| crystal | functional | remark | result |
|---|---|---|---|
| melt-quenched amorphous germanium-arsenic-selenium (26 at.% Ge, 15 at.% As and 59 at.% Se) | r2SCAN+rVV10 | a learned potential made the glass | harmonic heat capacity (100 K) 0.218 J/(g K); harmonic heat capacity (150 K) 0.264 J/(g K); harmonic heat capacity (200 K) 0.287 J/(g K); harmonic heat capacity (250 K) 0.299 J/(g K); harmonic heat capacity (300 K) 0.307 J/(g K); harmonic heat capacity (400 K) 0.314 J/(g K) |
| amorphous In90W10 oxide | r2SCAN+rVV10 | a learned potential made the glass | harmonic heat capacity (100 K) 0.162 J/(g K); harmonic heat capacity (150 K) 0.232 J/(g K); harmonic heat capacity (200 K) 0.285 J/(g K); harmonic heat capacity (250 K) 0.323 J/(g K); harmonic heat capacity (300 K) 0.351 J/(g K); harmonic heat capacity (400 K) 0.385 J/(g K) |
| melt-quenched amorphous germanium-arsenic-tellurium-selenium (41 at.% Ge, 20 at.% As, 31 at.% Te and 8 at.% Se) | r2SCAN+rVV10 | a learned potential made the glass | harmonic heat capacity (100 K) 0.200 J/(g K); harmonic heat capacity (150 K) 0.235 J/(g K); harmonic heat capacity (200 K) 0.251 J/(g K); harmonic heat capacity (250 K) 0.259 J/(g K); harmonic heat capacity (300 K) 0.264 J/(g K); harmonic heat capacity (400 K) 0.269 J/(g K) |
| melt-quenched amorphous germanium-arsenic-selenium (45 at.% Ge, 6 at.% As and 49 at.% Se) | r2SCAN+rVV10 | a learned potential made the glass | harmonic heat capacity (500 K) 0.322 J/(g K); harmonic heat capacity (600 K) 0.324 J/(g K) |
| melt-quenched amorphous In17.4Ge8.3Sn7.2Zn4.9O62.1 | r2SCAN+rVV10 | a learned potential made the glass | harmonic heat capacity (100 K) 0.175 J/(g K); harmonic heat capacity (150 K) 0.255 J/(g K); harmonic heat capacity (200 K) 0.318 J/(g K); harmonic heat capacity (250 K) 0.364 J/(g K); harmonic heat capacity (300 K) 0.398 J/(g K); harmonic heat capacity (400 K) 0.442 J/(g K) |
| melt-quenched amorphous arsenic-selenium (11 at.% As and 89 at.% Se) | r2SCAN+rVV10 | a learned potential made the glass | harmonic heat capacity (100 K) 0.229 J/(g K); harmonic heat capacity (150 K) 0.268 J/(g K); harmonic heat capacity (200 K) 0.287 J/(g K); harmonic heat capacity (250 K) 0.297 J/(g K); harmonic heat capacity (300 K) 0.303 J/(g K); harmonic heat capacity (400 K) 0.309 J/(g K) |
| melt-quenched amorphous iron-germanium-boron-carbon (56 at.% Fe, 11 at.% Ge, 27 at.% B and 6 at.% C) | r²SCAN | a learned potential made the glass | harmonic heat capacity (100 K) 0.235 J/(g K); harmonic heat capacity (150 K) 0.335 J/(g K); harmonic heat capacity (200 K) 0.401 J/(g K); harmonic heat capacity (250 K) 0.446 J/(g K); harmonic heat capacity (300 K) 0.476 J/(g K); harmonic heat capacity (400 K) 0.514 J/(g K) |
| melt-quenched amorphous Ta23.7Hf4.2Al1.8O70.3 | r2SCAN+rVV10 | a learned potential made the glass | harmonic heat capacity (500 K) 0.352 J/(g K); harmonic heat capacity (600 K) 0.366 J/(g K) |
| melt-quenched amorphous SiN0.953 (density 3.1 g/cm³) | r2SCAN+rVV10 | a learned potential made the glass | harmonic heat capacity (500 K) 0.930 J/(g K); harmonic heat capacity (600 K) 0.992 J/(g K) |
| melt-quenched amorphous Zr23.5Hf15O30.8N30.8 | r2SCAN+rVV10 | a learned potential made the glass | harmonic heat capacity (500 K) 0.388 J/(g K); harmonic heat capacity (600 K) 0.401 J/(g K) |
| melt-quenched amorphous Ge2SeS | r2SCAN+rVV10 | a learned potential made the glass | harmonic heat capacity (100 K) 0.245 J/(g K); harmonic heat capacity (150 K) 0.304 J/(g K); harmonic heat capacity (200 K) 0.335 J/(g K); harmonic heat capacity (250 K) 0.352 J/(g K); harmonic heat capacity (300 K) 0.363 J/(g K); harmonic heat capacity (400 K) 0.374 J/(g K) |
| amorphous C86B8H6 at 3.199 g/cm³ | r2SCAN+rVV10 | a learned potential made the glass; the glass is under strong stress | harmonic heat capacity (100 K) 0.0508 J/(g K); harmonic heat capacity (150 K) 0.153 J/(g K); harmonic heat capacity (200 K) 0.298 J/(g K); harmonic heat capacity (250 K) 0.468 J/(g K); harmonic heat capacity (300 K) 0.645 J/(g K); harmonic heat capacity (400 K) 0.974 J/(g K) |
| amorphous Zn39In31Zr30 oxide | r2SCAN+rVV10 | a learned potential made the glass | harmonic heat capacity (100 K) 0.195 J/(g K); harmonic heat capacity (150 K) 0.284 J/(g K); harmonic heat capacity (200 K) 0.352 J/(g K); harmonic heat capacity (250 K) 0.400 J/(g K); harmonic heat capacity (300 K) 0.434 J/(g K); harmonic heat capacity (400 K) 0.476 J/(g K) |
| melt-quenched amorphous Si31.9Mg11.8O17.4N38.8 | r2SCAN+rVV10 | a learned potential made the glass | harmonic heat capacity (500 K) 0.989 J/(g K); harmonic heat capacity (600 K) 1.05 J/(g K) |
| melt-quenched amorphous germanium-arsenic-sulfur (29 at.% Ge, 34 at.% As and 37 at.% S) | r2SCAN+rVV10 | a learned potential made the glass | harmonic heat capacity (100 K) 0.246 J/(g K); harmonic heat capacity (150 K) 0.315 J/(g K); harmonic heat capacity (200 K) 0.354 J/(g K); harmonic heat capacity (250 K) 0.377 J/(g K); harmonic heat capacity (300 K) 0.391 J/(g K); harmonic heat capacity (400 K) 0.406 J/(g K) |
| melt-quenched amorphous iron-silicon-phosphorus (59 at.% Fe, 18 at.% Si and 23 at.% P) | r²SCAN | a learned potential made the glass | harmonic heat capacity (100 K) 0.245 J/(g K); harmonic heat capacity (150 K) 0.356 J/(g K); harmonic heat capacity (200 K) 0.421 J/(g K); harmonic heat capacity (250 K) 0.461 J/(g K); harmonic heat capacity (300 K) 0.485 J/(g K); harmonic heat capacity (400 K) 0.512 J/(g K) |
| melt-quenched amorphous silver-germanium-tellurium-sulfur (5 at.% Ag, 9 at.% Ge, 66 at.% Te and 20 at.% S) | r2SCAN+rVV10 | a learned potential made the glass | harmonic heat capacity (100 K) 0.186 J/(g K); harmonic heat capacity (150 K) 0.210 J/(g K); harmonic heat capacity (200 K) 0.223 J/(g K); harmonic heat capacity (250 K) 0.229 J/(g K); harmonic heat capacity (300 K) 0.233 J/(g K); harmonic heat capacity (400 K) 0.237 J/(g K) |
| melt-quenched amorphous Si0.179C0.821:H (33 at.% H, density 2.372 g/cm³) | r2SCAN+rVV10 | a learned potential made the glass; the glass is under strong stress | harmonic heat capacity (500 K) 1.36 J/(g K); harmonic heat capacity (600 K) 1.54 J/(g K) |
| amorphous In69Sn19W7Mg5 oxide | r2SCAN+rVV10 | a learned potential made the glass | harmonic heat capacity (500 K) 0.422 J/(g K); harmonic heat capacity (600 K) 0.435 J/(g K) |
| melt-quenched amorphous germanium-selenium-sulfur (14 at.% Ge, 36 at.% Se and 50 at.% S) | r2SCAN+rVV10 | a learned potential made the glass | harmonic heat capacity (100 K) 0.267 J/(g K); harmonic heat capacity (150 K) 0.334 J/(g K); harmonic heat capacity (200 K) 0.374 J/(g K); harmonic heat capacity (250 K) 0.399 J/(g K); harmonic heat capacity (300 K) 0.414 J/(g K); harmonic heat capacity (400 K) 0.431 J/(g K) |
| amorphous Zn46Mg28Hf21In5 oxide | r2SCAN+rVV10 | a learned potential made the glass | harmonic heat capacity (500 K) 0.506 J/(g K); harmonic heat capacity (600 K) 0.520 J/(g K) |
| amorphous Si57K30B13 oxide | r2SCAN+rVV10 | a learned potential made the glass | harmonic heat capacity (500 K) 0.942 J/(g K); harmonic heat capacity (600 K) 0.997 J/(g K) |
| melt-quenched amorphous B0.808N0.192:H (27 at.% H, density 2.428 g/cm³) | r2SCAN+rVV10 | a learned potential made the glass; the glass is under strong stress; the alloy has partly unmixed | harmonic heat capacity (500 K) 1.73 J/(g K); harmonic heat capacity (600 K) 1.95 J/(g K) |
| amorphous P13Te76Se11 | r2SCAN+rVV10 | a learned potential made the glass | harmonic heat capacity (500 K) 0.224 J/(g K); harmonic heat capacity (600 K) 0.225 J/(g K) |